Calculated properties

Hf2CS MAX phase (P6_3/mmc, No. 194) was studied in DFT (PBE), where its density of states within about 0.2 eV of the Fermi level equals 0.171 states/eV per atom.